With r²SCAN, we obtain for rhombohedral RbB2AsO6 (R-3) a mass per unit volume of 3.77 g/cc, a ΔE vs. competing phases of 53 meV/atom and an atomization energy per atom of 5.38 eV per atom.
Calculations on hexagonal WSi2As4 (P-6m2) with r²SCAN yield a mass per unit volume of 5.64 g/cc, a ΔE vs. competing phases of 52 meV/atom and an atomization energy per atom of 4.19 eV per atom.
With r²SCAN, we obtain for hexagonal TiZnLa3S7 (P63) a mass per unit volume of 4.47 g/cc, a ΔE vs. competing phases of 38 meV/atom and an atomization energy per atom of 5.26 eV per atom.
Calculations on monoclinic Bi2Ac (P21/c) with r2SCAN+rVV10 yield a mass per unit volume of 10.01 g/cc, a ΔE vs. competing phases of 1 meV/atom and an atomization energy per atom of 3.84 eV per atom.
With r²SCAN, we obtain for tetragonal Pd9Ti7Sb9 (P-4n2) a mass per unit volume of 7.56 g/cc, a ΔE vs. competing phases of 8 meV/atom, an atomization energy per atom of 4.35 eV per atom and a N(EF) of 0.42 per eV per atom.
With r2SCAN+D4, we obtain for rhombohedral As2Te2S (R-3m) a mass per unit volume of 5.63 g/cc and a ΔE vs. competing phases of 35 meV/atom.
With r2SCAN+U, we obtain for FeMoO3 (P-1) a mass per unit volume of 5.85 g/cc and a ΔE vs. competing phases of 71 meV/atom.
With r²SCAN, we obtain for tetragonal VLaO4 a mass per unit volume of 4.62 g/cc, a ΔE vs. competing phases of -172 meV/atom and an atomization energy per atom of 6.61 eV per atom.
Calculations on cubic perovskite BiKO3 (Pm-3m) with r²SCAN yield a mass per unit volume of 6.66 g/cc, a ΔE vs. competing phases of 74 meV/atom, an atomization energy per atom of 3.55 eV per atom and a N(EF) of 0.40 per eV per atom.
Calculations on cubic Ga2Pd (Fm-3m) with r²SCAN yield a mass per unit volume of 7.87 g/cc, a ΔE vs. competing phases of 20 meV/atom, an atomization energy per atom of 3.70 eV per atom and a N(EF) of 0.35 per eV per atom.
With r²SCAN, we obtain for orthorhombic Hf3MgB8 (Pmmm) a mass per unit volume of 9.09 g/cc, a ΔE vs. competing phases of 40 meV/atom, an atomization energy per atom of 6.68 eV per atom and a N(EF) of 0.20 per eV per atom.
Calculations on trigonal Ga10ON8 (P3m1) with r²SCAN yield a mass per unit volume of 5.98 g/cc, a ΔE vs. competing phases of 141 meV/atom, an atomization energy per atom of 4.26 eV per atom and a N(EF) of 0.11 per eV per atom.
With DFT-LDA, we obtain for hexagonal BiPb3InHg (P-6) a mass per unit volume of 11.58 g/cc, a ΔE vs. competing phases of 47 meV/atom and a N(EF) of 0.54 per eV per atom.
With r2SCAN+D4, we obtain for rhombohedral ScSb3Te6 (R-3m) a mass per unit volume of 5.98 g/cc and a ΔE vs. competing phases of 7 meV/atom.
With r²SCAN, we obtain for cubic Si15C12N4 (I-43m) a mass per unit volume of 3.21 g/cc, a ΔE vs. competing phases of 47 meV/atom and an atomization energy per atom of 6.30 eV per atom.
With r2SCAN+U, we obtain for monoclinic Pt2Fe2O7 (P21/c) a mass per unit volume of 8.64 g/cc and a ΔE vs. competing phases of 16 meV/atom.
Calculations on Ag4CdSn (Amm2) with GGA-PBEsol yield a mass per unit volume of 10.06 g/cc, a ΔE vs. competing phases of 10 meV/atom and a N(EF) of 0.29 per eV per atom.
Calculations on tetragonal BeSb2 (I41/amd) with r²SCAN yield a mass per unit volume of 5.21 g/cc, an atomization energy per atom of 2.40 eV per atom and a N(EF) of 0.594 per eV per atom.
As measured, LiCl (Fm-3m) has a density of 2.05 g/cm³ (initial density of shock specimen). As measured, LiCl (NaCl type, Fm-3m) has a cohesive energy of 3.58 eV per atom. With r²SCAN, we obtain for wurtzite LiCl a mass per unit volume of 1.72 g/cc, a ΔE vs. competing phases of -2016 meV/atom and an atomization energy per atom of 3.51 eV per atom.
Calculations on monoclinic TiHfZn2N4 (Pc) with r²SCAN yield a mass per unit volume of 6.78 g/cc, a ΔE vs. competing phases of 26 meV/atom and an atomization energy per atom of 5.24 eV per atom.
Calculations on rhombohedral ZnSrOTe (R3m) with r²SCAN yield a mass per unit volume of 5.25 g/cc, a ΔE vs. competing phases of 2 meV/atom and an atomization energy per atom of 3.92 eV per atom.
Calculations on Pb6TeO6F6 (R-3) with r²SCAN yield a mass per unit volume of 8.12 g/cc, a ΔE vs. competing phases of 54 meV/atom and an atomization energy per atom of 4.00 eV per atom.
With r²SCAN, we obtain for tetragonal Sc3Cu4LuO4Se4 (P4mm) a mass per unit volume of 6.51 g/cc, a ΔE vs. competing phases of 58 meV/atom and an atomization energy per atom of 5.37 eV per atom.
With r²SCAN, we obtain for orthorhombic V2TiSi (Ama2) a mass per unit volume of 5.35 g/cc, a ΔE vs. competing phases of 80 meV/atom, an atomization energy per atom of 5.13 eV per atom and a N(EF) of 0.97 per eV per atom.
Calculations on Sr4HgAl6O14 (I-42m) with r²SCAN yield a mass per unit volume of 3.75 g/cc and an atomization energy per atom of 5.78 eV per atom.
With r²SCAN, we obtain for rhombohedral Na4F (R-3m) a mass per unit volume of 1.42 g/cc, a ΔE vs. competing phases of 89 meV/atom, an atomization energy per atom of 2.13 eV per atom and a N(EF) of 0.26 per eV per atom.
Calculations on rhombohedral HgSb2 (R-3m) with HSE06+D3 yield a mass per unit volume of 8.45 g/cc and a ΔE vs. competing phases of 134 meV/atom.
With r2SCAN+rVV10, we obtain for cubic FeMoSi (F-43m) a mass per unit volume of 7.22 g/cc, a ΔE vs. competing phases of 129 meV/atom, an atomization energy per atom of 5.47 eV per atom and a N(EF) of 0.04 per eV per atom.
Calculations on monoclinic NbOI3 (Cm) with r2SCAN+rVV10 yield a mass per unit volume of 4.71 g/cc, a ΔE vs. competing phases of 46 meV/atom and an atomization energy per atom of 3.96 eV per atom.
Calculations on hexagonal RhLa2Si3 (P6/mmm) with r²SCAN yield a mass per unit volume of 5.93 g/cc, a ΔE vs. competing phases of -60 meV/atom, an atomization energy per atom of 5.54 eV per atom and a N(EF) of 0.35 per eV per atom.
With r²SCAN, we obtain for rhombohedral Zn8MgCa5O2N8 (R-3m) a mass per unit volume of 5.07 g/cc and a ΔE vs. competing phases of 33 meV/atom.
Calculations on tetragonal Al3Re2Si (P4mm) with r²SCAN yield a mass per unit volume of 9.59 g/cc, a ΔE vs. competing phases of 50 meV/atom, an atomization energy per atom of 5.48 eV per atom and a N(EF) of 0.59 per eV per atom.